{"formula": "magnesium telluride", "sg": "P63mc", "case": "(10-10) surface plane, 11.8 Å film", "xc": "HSE06@PBE", "conduction band minimum below the vacuum level [eV]": 3.39}